Calculated properties

(100) layered antiperovskite I2Na4O surface, 9.3-Å-thick slab; HISS; electron affinity (EA): 1.84 eV
(10-11) BRbS2 surface (space group R-3c, rhombohedral), 11.2-Å-thick slab; MS1; electron affinity (EA): 2.22 eV
scandium(III) sulfide (Sc2S3) (space group C2/c, monoclinic), (010)-oriented surface, 16.3-Å-thick slab; DFT-PBEsol; electron affinity (EA): 4.50 eV
Sn3O4 (space group P21/c), sheet, 2 layers; rev-vdW-DF2; electron affinity (EA): 3.06 eV
vanadium oxytrifluoride (VOF3), sheet; DFT (LDA); electron affinity (EA): 6.46 eV
(001) Ag2Ba2S2Se surface (space group C2/m, monoclinic), 17.8-Å-thick slab; hybrid DFT (HSE06); electron affinity (EA): 2.76 eV
(100) ordered Hg0.4Zn0.6S0.8Se0.2 surface (space group I-4m2, tetragonal), 3.9-Å-thick slab; hybrid DFT (HSE06); electron affinity (EA): 3.55 eV
RbCrSe2 (space group R3m), (11-20) surface, 7.6 Å film; DFT-PBEsol; electron affinity (EA): 3.02 eV
sodium nickel oxide (NaNiO2) (space group Pmmn, orthorhombic), (100)-oriented surface, 4.2-Å-thick slab; r²SCAN+rVV10; electron affinity (EA): 4.00 eV
(010) AsGa3InN3 surface (space group Cm, monoclinic), 7.0-Å-thick slab; hybrid DFT (HSE06); electron affinity (EA): 4.11 eV
C4CuN4Ni, neutral C on the N site (CN) in a sheet, supercell of 20 atoms; DFT-PBEsol; electron affinity (EA): 5.92 eV
(001) KO3Tc surface (space group P2_1/m, monoclinic), 19.6-Å-thick slab; DFT (r2SCAN); electron affinity (EA): 2.58 eV